| compound | system | method | remark | initial-state energy on the reaction path, measured from the bare neutral dangling bond and isolated NH3 [eV] |
|---|---|---|---|---|
| a Si dangling bond (backed by three C) near the interface of Al2O3 on 4H-SiC(0001) | 0.8 Å into the 4H-SiC from interface 1, the Si face, (0001), of 4H-SiC against Al2O3, total charge 0, reaction: Si• + NH3 → Si-NH2 + H | r2SCAN+rVV10 | one path at one site in one model; an end point may not be fully relaxed; the path dips below its start; not checked against measurements | -0.08 |